thermal atomic layer deposition of IrAl on the Al/Ir-terminated IrAl(110) surface with Ir(acac)(CO)2 followed by AlCl3 and then H2, doses: 10 Pa for 2 s then 100 Pa for 10 s then 100 Pa for 10 s, with 5 s purges, acac: acetylacetonate / a mean-field microkinetic model on r2SCAN+rVV10//rev-vdW-DF2 (worse than guessing on published processes) (remark: this model missed its lab check; growth from the precursor alone may be false; the model has no sink for the precursor's carbon, so any that stays limits growth; self-limited growth) / net growth per cycle (GPC) of Al at 400 °C 0.57 atoms/nm² / net growth per cycle (GPC) of Ir at 400 °C 0.57 atoms/nm²
TiI4* + SiH3* -> TiI3* + SiH3I* on Si-terminated C54-TiSi2 (111) / harmonic transition-state theory on optB88-vdW//rev-vdW-DF2 (remark: the same calculation in rev-vdW-DF2 missed its lab check on barriers) / log10 of the forward rate constant in s⁻¹ at 200 °C, per site at unit coverages 7.6 / log10 of the forward rate constant in s⁻¹ at 300 °C, per site at unit coverages 8.4 / log10 of the forward rate constant in s⁻¹ at 400 °C, per site at unit coverages 8.9